Computed values

r2SCAN+rVV10 run on Bi5Co2Hf4 (No. 10) finished: formation energy from the elements = -0.15 eV atom⁻¹